1. MgCd2HgTe4, thin film exposing the (11-20) face, approximately 9 Å thick, with Se on the outermost Te sites: HSE06 theoretical direct band gap 1.889 eV